Calculated properties

Within PBEsol, Ta_i^{0} in α-Ta (supercell size: 32 atoms) is found to have a DOS near EF (about ±0.4 eV) of 1.026 states/eV per atom.
A neutral Ge vacancy (next to 4 Si) in SnSi5C4Ge2 (space group P1) (24-atom cell) was studied in optB88-vdW, where its DOS near EF (about ±0.4 eV) equals 0.135 states/eV per atom.
Ni substituting for Ir in Ti2Ru2IrRhAl2 (space group I4mm) (1 in 4) was studied in PBEsol, where its DOS near EF (about ±0.4 eV) equals 0.344 states/eV per atom.
Within LDA, Sb substituting for Sn in IrSn2 (space group Fm-3m) (6.25% Sb) (remark: doubtful: the k-mesh, or the interpolation on it, may be too coarse) is found to have a DOS near EF (about ±0.4 eV) of 0.410 states/eV per atom.
Within r2SCAN, Br_S (3-fold site) in Mo6SnS8 Chevrel phase (site fraction 1/16) (remark: doubtful) is found to have a DOS near EF (about ±0.4 eV) of 0.392 states/eV per atom.
Within PBEsol, Si_i^{0} in Zr2CSi (space group Pmc2_1, orthorhombic) (supercell size: 32 atoms) is found to have a DOS near EF (about ±0.4 eV) of 0.382 states/eV per atom.
BaPtSi (space group P2_13, cubic) was studied in PBEsol, where its DOS near EF (about ±0.4 eV) equals 0.268 states/eV per atom.
Within r2SCAN, Nb_Hf in HfNi2Sb (space group P6_3/mmc, hexagonal) (dopant: Nb, 25%) is found to have a DOS near EF (about ±0.4 eV) of 0.506 states/eV per atom.
HfNbTi2O8 (space group Pmmm) was studied in AM05, where its DOS near EF (about ±0.4 eV) equals 0.407 states/eV per atom.
Ga_Ge (next to 1 Si and 3 Sn) in Sn2Ge3Si3 (space group R3m, rhombohedral) (dopant: Ga, 16.7%) was studied in LDA, where its DOS near EF (about ±0.4 eV) equals 0.123 states/eV per atom.
orthorhombic PtSi(010) (film thickness 3.6 Å) was studied in PBE (remark: doubtful), where its DOS near EF (about ±0.4 eV) equals 0.548 states/eV per atom.
Ti_Sn in AgSnSe2 (space group R-3m, rhombohedral) (dopant: Ti, 25%) was studied in PBE, where its DOS near EF (about ±0.4 eV) equals 0.309 states/eV per atom.
Within LDA, Fe_Co in HfMnCoNi (space group F-43m, cubic) (dopant: Fe, 25%) is found to have a DOS near EF (about ±0.4 eV) of 0.912 states/eV per atom, a spin polarization around the Fermi energy of -18.30 %, a total magnetic moment per cell of 15.98 μB and a largest local spin magnetic moment μ_spin of 2.908 μB.
PtNi3Ge2Si2 (space group Amm2, orthorhombic) was studied in PBE, where its DOS near EF (about ±0.4 eV) equals 0.302 states/eV per atom.
Within r2SCAN, WN (space group P63mc) is found to have a DOS near EF (about ±0.4 eV) of 0.656 states/eV per atom.
A neutral Si vacancy (site 2 of 4) in PdNi3Si4 (space group Pm) (32-atom cell) was studied in r2SCAN, where its DOS near EF (about ±0.4 eV) equals 0.268 states/eV per atom.
Within r2SCAN+rVV10, Nb2SiN (space group Amm2, orthorhombic) is found to have a DOS near EF (about ±0.4 eV) of 0.421 states/eV per atom.
BiRuO3 (space group R3c, rhombohedral) was studied in PBEsol, where its DOS near EF (about ±0.4 eV) equals 0.579 states/eV per atom.
Mo5Ge3 (space group I4/mcm) was studied in r2SCAN, where its DOS near EF (about ±0.4 eV) equals 0.610 states/eV per atom.
Bi_Si (next to 3 Ge, 3 Mo, 2 Si and 2 W) in WMo3Ge4Si4 (space group P4mm, tetragonal) (site fraction 1/8) was studied in WC, where its DOS near EF (about ±0.4 eV) equals 0.248 states/eV per atom.
Within r2SCAN, C_N^{0} (site 3 of 3) in Zr6CN3 (space group R3, rhombohedral) (supercell size: 30 atoms) is found to have a DOS near EF (about ±0.4 eV) of 0.548 states/eV per atom.
V_N^{0} in δ′-NbN (space group P6_3/mmc, hexagonal) (supercell size: 36 atoms) was studied in PBEsol, where its DOS near EF (about ±0.4 eV) equals 0.294 states/eV per atom.
Ru_Al^{0} in TiRu2Al (space group P4/mmm, tetragonal) (supercell size: 32 atoms) was studied in r2SCAN (remark: doubtful: the average over energy may be far from the value at the Fermi level itself, and can even change the other way), where its DOS near EF (about ±0.4 eV) equals 0.536 states/eV per atom.
Ta2Te2SeS (space group P3m1, trigonal) was studied in PBE+D3(BJ), where its DOS near EF (about ±0.4 eV) equals 0.556 states/eV per atom and its Ta2Se3S–Ta2Te3S mixing energy (P3m1 endmembers as reference) equals 1.248 meV/atom.